Task: estimate the HSE result for plutonium monosilicide (F-43m, no. 216) (remark: not the ground state; without LO-TO splitting).
Answer: highest phonon wavenumber at q = 0 (without LO–TO splitting) 248 cm-1

Q: What does r2SCAN+D3(BJ) give for carbon tetrafluoride (C2/c, no. 15) (remark: without LO-TO splitting)?
A: The highest phonon wavenumber at q = 0 (without LO–TO splitting) is 1290 cm-1.

Task: estimate the PET-OMat-S (machine-learned potential) result for AuSn4InSb4 (P2, no. 3) (remark: without LO-TO splitting).
Answer: highest phonon wavenumber at q = 0 (without LO–TO splitting) 127 cm-1

Task: estimate the optB86b-vdW result for LiVIrAl (F-43m) (remark: without LO-TO splitting).
Answer: highest phonon wavenumber at q = 0 (without LO–TO splitting) 477 cm-1

Q: What does SevenNet-l3i5 (machine-learned potential) give for Hf4TiAl3 (Fmmm, no. 69) (remark: without LO-TO splitting)?
A: The highest phonon wavenumber at q = 0 (without LO–TO splitting) is 294 cm-1.

Task: estimate the PET-OMAD-S (machine-learned potential) result for Cu2HfP2 (P-3m1, no. 164) ((0001) biaxial strain, ε = -1%) (remark: without LO-TO splitting).
Answer: highest phonon wavenumber at q = 0 (without LO–TO splitting) 371 cm-1

Q: What does GGA-PBEsol give for Ru2Pt4CoCu (C222, no. 21) (remark: without LO-TO splitting)?
A: The highest phonon wavenumber at q = 0 (without LO–TO splitting) is 241 cm-1.

Q: What does PET-OMat-S (machine-learned potential) give for Ca2AuZn2 (Immm, no. 71) (remark: without LO-TO splitting)?
A: The highest phonon wavenumber at q = 0 (without LO–TO splitting) is 194 cm-1.

Q: What does MACE-MPA-0 (machine-learned potential) give for FeRu3 (Pmm2) (remark: without LO-TO splitting)?
A: The highest phonon wavenumber at q = 0 (without LO–TO splitting) is 189 cm-1.

Q: What does r2SCAN+D3(BJ) give for C18H10Cl2O2S2 (P-1, no. 2) (-3.6% [100] uniaxial strain, lateral dimensions fixed) (remark: without LO-TO splitting)?
A: The highest phonon wavenumber at q = 0 (without LO–TO splitting) is 3217 cm-1.

Q: What does MACE-MPA-0 (machine-learned potential) give for Sn3Zn2CdS3Se3 (Cm, no. 8) (remark: without LO-TO splitting)?
A: The highest phonon wavenumber at q = 0 (without LO–TO splitting) is 269 cm-1.

Task: estimate the GGA-PBEsol result for MnPtCo4 (Cmmm, no. 65) (remark: without LO-TO splitting).
Answer: highest phonon wavenumber at q = 0 (without LO–TO splitting) 281 cm-1

Q: What does GGA-PBEsol give for Ru7Ir (P4/mmm) (remark: without LO-TO splitting)?
A: The highest phonon wavenumber at q = 0 (without LO–TO splitting) is 196 cm-1.

Q: What does PET-MAD-S 1.6 (machine-learned potential) give for HgCu5 (P-62m, no. 189) (remark: without LO-TO splitting)?
A: The highest phonon wavenumber at q = 0 (without LO–TO splitting) is 219 cm-1.

Task: estimate the GGA-PBEsol result for Fe3As (Pm-3n, no. 223) (remark: without LO-TO splitting).
Answer: highest phonon wavenumber at q = 0 (without LO–TO splitting) 378 cm-1

Task: estimate the r²SCAN result for uranium antimonide (Pm-3m, no. 221) (remark: doubtful; without LO-TO splitting).
Answer: highest phonon wavenumber at q = 0 (without LO–TO splitting) 107 cm-1

Task: estimate the GGA-PBEsol result for BaLa5Te8 (I-4) (remark: without LO-TO splitting).
Answer: highest phonon wavenumber at q = 0 (without LO–TO splitting) 132 cm-1

Q: What does GGA-PBEsol give for thallium arsenic selenide (R3m, no. 160) (+2.25% [1-100] uniaxial strain, lateral dimensions fixed) (remark: without LO-TO splitting)?
A: The highest phonon wavenumber at q = 0 (without LO–TO splitting) is 233 cm-1.

Task: estimate the SevenNet-l3i5 (machine-learned potential) result for Ba3InO4F (I4/mcm, no. 140) (remark: without LO-TO splitting).
Answer: highest phonon wavenumber at q = 0 (without LO–TO splitting) 577 cm-1

Task: estimate the SevenNet-0+D3(BJ) (machine-learned potential) result for Li2MgCl2Br2 (Cmmm, no. 65) (remark: without LO-TO splitting).
Answer: highest phonon wavenumber at q = 0 (without LO–TO splitting) 335 cm-1

Task: estimate the MEAM (force field) result for Pd7Al3 (C2/m) (remark: without LO-TO splitting).
Answer: highest phonon wavenumber at q = 0 (without LO–TO splitting) 354 cm-1

Q: What does MACE-MPA-0 (machine-learned potential) give for BaKNiF6 (P312, no. 149) (remark: without LO-TO splitting)?
A: The highest phonon wavenumber at q = 0 (without LO–TO splitting) is 406 cm-1.

Q: What does PET-OMat-S (machine-learned potential) give for Co2IrNi2Al5 (Amm2, no. 38) (remark: without LO-TO splitting)?
A: The highest phonon wavenumber at q = 0 (without LO–TO splitting) is 392 cm-1.

Task: estimate the GGA-PBEsol result for CaAuAg3 (I4mm, no. 107) (remark: without LO-TO splitting).
Answer: highest phonon wavenumber at q = 0 (without LO–TO splitting) 180 cm-1

Q: What does MACE-MPA-0 (machine-learned potential) give for Ni5IrGe3 (Amm2, no. 38) (remark: without LO-TO splitting)?
A: The highest phonon wavenumber at q = 0 (without LO–TO splitting) is 286 cm-1.

Task: estimate the HSE result for LaCuCdAs2 (P3m1) (remark: without LO-TO splitting).
Answer: highest phonon wavenumber at q = 0 (without LO–TO splitting) 192 cm-1

Task: estimate the GGA-PBEsol result for UCoGa5 (P4/mmm, no. 123) (remark: without LO-TO splitting).
Answer: highest phonon wavenumber at q = 0 (without LO–TO splitting) 265 cm-1

Task: estimate the GGA-PBEsol result for WMnFeZn (F-43m, no. 216) (remark: without LO-TO splitting).
Answer: highest phonon wavenumber at q = 0 (without LO–TO splitting) 271 cm-1

Q: What does MACE-MPA-0+D3(BJ) (machine-learned potential) give for CdHgZn4Te6 (P3m1, no. 156) (remark: without LO-TO splitting)?
A: The highest phonon wavenumber at q = 0 (without LO–TO splitting) is 188 cm-1.

Q: What does optB88-vdW give for CdPb3Se4 (I-42m, no. 121) (remark: without LO-TO splitting)?
A: The highest phonon wavenumber at q = 0 (without LO–TO splitting) is 152 cm-1.

Task: estimate the PET-OMat-S (machine-learned potential) result for Nb5AlC2 (P-6m2, no. 187) (remark: without LO-TO splitting).
Answer: highest phonon wavenumber at q = 0 (without LO–TO splitting) 620 cm-1

Q: What does optB88-vdW give for SrCu2S2 (I4/mmm) (remark: without LO-TO splitting)?
A: The highest phonon wavenumber at q = 0 (without LO–TO splitting) is 296 cm-1.